Calculated properties

| Formula | Symmetry | Case | Theory | Remark | Result |
|---|---|---|---|---|---|
| CoBr2 | - | sheet | r2SCAN+rVV10 | not the ground state; doubtful | magnetization M 1.00 μ_B/atom |
| tantalum nickel selenide | - | atomically thin sheet, in-plane εxx = εyy = +1.5% | MACE-MPA-0 (machine-learned potential) | - | strain energy 3.726 meV per atom; mean in-plane stress (σxx + σyy)/2 (negative in compression) 1.136 N/m |
| TiIrO4 | Cmmm | - | GGA-PBEsol | - | average DOS within approximately ±0.2 eV of the Fermi level 0.368 states/eV per atom; Voigt–Reuss–Hill shear modulus 99.90 GPa; E_Hill 265.8 GPa; ν (Hill average) 0.330; isotropic aggregate VP 7.019 km/s; polycrystalline transverse sound velocity 3.532 km/s |
| FeCo2Ni3 | P2/m | +0.5% biaxial strain in the (001) plane | EAM (force field) | - | strain energy 0.667 meV per atom; half-trace of the in-plane stress tensor (compression negative) 1.738 GPa |
| NbVO4 | Pmn21, No. 31 | uniaxial strain ε = +0.75% along [010] | GGA-PBEsol | - | average DOS within approximately ±0.4 eV of the Fermi level 0.443 states/eV per atom; spin polarization around the Fermi energy 64.89 %; maximum local spin moment 1.597 μB; strain energy 0.234 meV per atom; tension-positive uniaxial stress 0.942 GPa |
| W2Rh3Co3 | Amm2, No. 38 | uniaxial strain ∥ [001]: +3%, transverse dimensions constant | SevenNet-l3i5 (machine-learned potential) | - | tension-positive uniaxial stress 7.406 GPa |
| LiO8 | C2/m, No. 12 | - | PBE+D3(BJ) | - | unit-cell parameter a 7.988 Å; cell length b 5.989 Å; c lattice constant 4.218 Å; density ρ 2.387 g cm⁻³; ⟨dNN⟩ 1.344 Å; β angle of the conventional unit cell 111.5 degrees |
| SnZnO2 | Pm, No. 6 | at a pressure of 6 GPa | LDA | - | mean atomic volume 13.2 Å³ per atom |
| Co7Cu3 | Amm2 | -2% uniaxial strain along [010] | GGA-PBEsol | - | average DOS within approximately ±0.2 eV of the Fermi level 0.799 states/eV per atom; spin polarization around the Fermi energy -58.33 %; maximum local spin moment 1.646 μB; strain energy 4.279 meV per atom; tension-positive uniaxial stress -6.581 GPa |
| Na2LiS3 | Amm2, No. 38 | - | HSE06@PBE | - | calculated energy band gap 1.62 eV |
| Sn2SSe | R-3m | on the lattice of Ge2SSe | r²SCAN | - | ⟨dNN⟩ 2.731 Å; average Sn-site bond length (6 nearest neighbors) 2.753 Å |
| pyrochlore lanthanum dititanate | Fd-3m, No. 227 | - | GGA-PBE | - | CBM effective mass 0.91 m₀ |